Computed values

Q: What does r²SCAN+rVV10 give for the etch step (*O)SiF3 + FNO(g) → *ONO + SiF4(g) (FNO breaking the last Si-O back bond; once the site has reacted with 1 HF) on α-quartz SiO2(0001) surface with 9.7 F atoms/nm² (lateral cell size: 1.44 nm²)?
A: The zero-point correction to the activation barrier (from the adsorbed state) is 0.02 eV, the zero-point correction to the transition-state energy (relative to the separated reactants) is 0.04 eV, the zero-point correction to the adsorption energy before reaction is 0.03 eV and the zero-point correction to the reaction energy (from the separated reactants to the separated products) is 0.01 eV.

Task: estimate the GGA-PBEsol result for Y-substituted wurtzite AlN (50% cation-site substitution) (zero pressure, one Al24Y24N48 SQS, single-domain state) (remark: not checked against measurements).
Answer: piezoelectric constant e33 2.77 C/m², piezoelectric constant e31 -0.75 C/m², piezoelectric constant e15 -0.28 C/m² and piezoelectric constant e31,f of a clamped film -2.70 C/m²

Q: What does r²SCAN ΔSCF give for a vacancy–C defect pair (Vac_O–C_Al) in α-alumina (charge +1, atom: C with 2 O at 1.34 to 1.35 Å, part of the defect) (remark: such values missed their lab check)?
A: The initial-state part of the C 1s shift (relative to C on Al's site at charge +1) is -2.85 eV.

Task: estimate the r²SCAN on r²SCAN+rVV10 geometries result for a surface Ru atom (bonded to H and 9 Ru; 1.2 Å below the adsorbate-free surface's top heavy atom) beside adsorbed atomic H on O(2×2)/Ru(0001) surface with hcp-site O at 1/4 ML coverage (surface coverage 0.99 nm⁻²).
Answer: Bader charge of Ru (ground state) 0.05 e and Bader charge of Ru (with the core hole, counting its charge) -0.25 e

Q: What does transition-state theory on rev-vdW-DF2//r²SCAN+rVV10 (no better than guessing on published processes) give for the initial uptake of tricarbonyl(trimethylenemethane)ruthenium after the inhibitor benzenethiol (100 Pa; a layer with a one-molecule gap in each cell wherever it stays) on bare Ru(0001) vs. methylated a-SiO2 as a SiOCH model (2.8 nm⁻² Si-CH3, 1.4 nm⁻² OH) (precursor pressure at the surface 10 Pa) (remark: this method missed its lab check on sticking probabilities; first steps on ideal surfaces, not a film's selectivity; one patch of a glass that a learned potential made; the limits are for a further step that takes 1 s or no time; the slab may have a lower form; this approach missed its lab check on selectivity; uptake on Ru(0001) may be too high; uptake on SiOCH may be too low)?
A: The lower limit of log10 of the uptake rate on Ru(0001) over that on SiOCH (250 °C) is 9.9, the lower limit of log10 of the uptake rate on Ru(0001) over that on SiOCH (350 °C) is 9.0, the upper limit of log10 of the uptake rate on Ru(0001) over that on SiOCH (250 °C) is 12.3 and the upper limit of log10 of the uptake rate on Ru(0001) over that on SiOCH (350 °C) is 13.1.

Q: What does r²SCAN+rVV10//rev-vdW-DF2 give for the reaction Co(Cp)* → Co(cyclo[CCHCHCHCH])* + H* on Si-terminated CoSi2(111) (remark: this method puts whole depositions too far uphill)?
A: The reaction energy (each species adsorbed separately) is 0.41 eV.

Task: estimate the r²SCAN+rVV10 result for the reaction SiH2CH3* + H* → SiH2* + CH4(g) (elimination from an adsorbed fragment; the group's CH3 leaves with the other site's H) at neighbouring atoms of two dimers in one row (Si-SiH2CH3 and Si-H) on otherwise H-covered Si(001)-2×1 (2.36 nm² cell).
Answer: C-H distance at the transition state (a bond that the reaction forms) 1.19 Å, Si-C distance at the transition state (a bond that the reaction breaks) 2.16 Å, Si-H distance at the transition state (a bond that the reaction breaks) 2.30 Å and lower bound on the transition state's imaginary frequency 194 cm-1

Q: What does GGA-PBEsol give for rock-salt MgO with 2 Be for Mg in 16 formula units (one quasi-random cell, (111) film at 0% biaxial strain, space group Cm, pseudocubic axes a ≤ b ≤ c) (remark: the same calculation in PBEsol on the r2SCAN+rVV10 structure missed its lab check)?
A: The optical permittivity along a is 3.20, the optical permittivity along b is 3.20 and the optical permittivity along c is 3.22.

Task: estimate the GGA-PBEsol result for the band of the antisymmetric deformation of CH3 bonded to N (mixed with the antisymmetric deformation of CH3 bonded to C; scissor of CH2 bonded to C and N; the higher in wavenumber of 2 such; 4 modes per cell) at the reacting site after the step Ge-H* + Hf(NEtMe)4 → Ge-Hf(NEtMe)3* + HNEtMe on Ge(100)-(2×1), with one H on each dimer atom (1.3 nm² cell) (remark: not checked against measurements; the product may have lower forms; rough, from few k-points).
Answer: infrared intensity (per cell, summed over both in-plane directions) 34 km/mol

Q: What does r²SCAN give for Cl interstitial in amorphous InGaZnO4 (where at net charge -1 it sits as a chloride ion forming 2.57 Å, 2.71 Å and 2.99 Å Cl–In bonds, electron chemical potential at the CBM, referred to (1/2)Cl2) (remark: a learned potential made the glass; not checked against measurements; one site in one model)?
A: The formation energy (charge -1) is -1.13 eV.

Q: What does GGA-PBEsol give for a rutile TiO2 supercell (8 formula units) containing 1 interstitial H plus 1 N substituting for O (minimum-energy configuration among those examined, no residual stress, sp. gr. Cm, rutile parent-cell axes (a ≤ b)) (remark: not checked against measurements; the cell is polar, so this may be a frozen ferroelectric's response; its symmetry isn't settled; undoped rutile TiO2 comes out much too soft; includes local shifts around the defects)?
A: The ionic polarization from formal charges is 17.3 μC/cm².

Q: What does RPBE//r²SCAN+rVV10 give for the reaction Sn (adatom) + Si (top layer) → Sn (top layer) + Si (adatom) (incorporation of an adatom) on clean Si(001)-(2×1) surface, ε_xx = ε_yy = −3.0% (2.22 nm² simulation cell) (remark: not checked against measurements)?
A: The incorporation energy (negative if favourable) is 0.31 eV.

Task: estimate the r²SCAN result for an In atom (bonded to 5 O at 2.08 to 2.17 Å) in amorphous In-Ga-O with In:Ga = 1:1 (non-defective cell, melt-quench realization 4) (remark: such values missed their lab check, which had only other elements; a learned potential made the glass).
Answer: quadrupole coupling C_Q of ¹¹⁵In 237 MHz and field-gradient asymmetry η 0.65

Task: estimate the optB88-vdW//r²SCAN+rVV10 result for trichloro(cyclopentadienyl)hafnium adsorbed on OH-terminated amorphous HfO2 (6.7 OH nm⁻²) (1.19 nm² periodic slab model) (remark: not checked against measurements; one patch of a glass that a learned potential made).
Answer: molecular adsorption energy (negative if bound) -2.20 eV

Q: What does r²SCAN on r²SCAN+rVV10 geometries give for a surface Ti atom (bonded to 5 N and H, and to C of the adsorbate; 0.1 Å below the adsorbate-free surface's top heavy atom) beside intact adsorbed GaEt3 on bare TiN (100) substrate (surface coverage 0.86 nm⁻²)?
A: The Bader charge of Ti (ground state) is 1.82 e and the Bader charge of Ti (with the core hole, counting its charge) is 1.44 e.

Task: estimate the r²SCAN result for Cl incorporated on the Al sublattice in Al3 Ru2 (space group No. 139) (Al 2a site).
Answer: relaxation volume (245-site supercell) 5.8 Å³, distance from the defect atom to the nearest Ru atom 2.32 Å, displacement of the Cl defect atom from the center of its site 0.61 Å and Bader charge of the Cl defect atom -0.58 e

Task: estimate the PBE0-D3(BJ)//ωB97X-D3(BJ) result for the gas-phase dissociative ionization e⁻ + Se(OEt)2 → Se(OEt)⁺ + OEt + 2 e⁻ (remark: not checked against measurements; a structure keeps a stray imaginary mode).
Answer: thermochemical threshold energy at 0 K 10.74 eV

Q: What does vdW-DF2 give for the C2F4 adsorption complex on clean Cu(111) (non-dissociative adsorption, θ = 1.14 nm⁻²) (remark: the same calculation in r2SCAN+rVV10 missed its lab check)?
A: The adsorption energy (negative if bound) is -0.01 eV.

Q: What does B2GP-PLYP-D3(BJ)//ωB97X-D3(BJ) give for gaseous ReO(OMe)⁺ (quartet, cation of: methoxooxorhenium) (remark: the doublet is spin-contaminated, so the true gap may differ much)?
A: The electronic energy of the doublet relative to the quartet is 0.49 eV.

Q: What does r²SCAN+rVV10 give for an F atom (bonded to Al of the surface) of reacted hexafluorobutadiene (split into 2 × F (on Al) and C4F4 (on Al and Ni)) on bare NiAl(110) (coverage 1.08 per nm²) (remark: other products may be lower)?
A: The bond length F-Al (to the surface) is 1.68 Å and the height above the adsorbate-free surface's top heavy atom is 1.9 Å.

Task: estimate the harmonic transition-state theory on r²SCAN+rVV10//rev-vdW-DF2 result for CH3CCH* dissociation to CH2CCH* + H* at the (211) surface of rhodium (remark: the same calculation in rev-vdW-DF2 missed its lab check on barriers; the slab's lower magnetic state isn't used).
Answer: log10 of the forward rate constant in s⁻¹ (200 °C) 7.9, log10 of the forward rate constant in s⁻¹ (300 °C) 8.7, log10 of the forward rate constant in s⁻¹ (400 °C) 9.3, log10 of the backward rate constant in s⁻¹ (300 °C, per site at unit coverages) 6.7 and log10 of the reaction probability per collision from the gas (300 °C) 0.0

Q: What does PBEsol on r²SCAN geometries give for an added K atom in a-SiBCN (8% H) (Fermi level in the centre of the gap) (remark: not checked against measurements; the glass is a bond-switching model; the guest binds to a flaw of the glass in some cells)?
A: The most stable charge state is 1 e.

Q: What does r²SCAN+rVV10 give for Hf0.5Zr0.5O2:La (Pca2₁, 6.25% cation-site substitution, 1.56% of O sites vacant for charge balance) ((111) thin film, in-plane biaxial strain +1%, one Hf15Zr15La2O63 quasirandom supercell, homogeneous ferroelectric switching along the polar/spacer layer-exchange path)?
A: The volume per cation site (at the transition state) is 34.44 Å³ and the calculated band gap (at the transition state) is 4.0 eV.

Task: estimate the ωB97M-V//ωB97X-D3(BJ) result for gaseous SbH2I (name: dihydridoiodoantimony) (remark: not checked against measurements; probably a little low, as the bonds to iodine come out too short).
Answer: vertical electron affinity 0.32 eV and anion vertical detachment energy 2.09 eV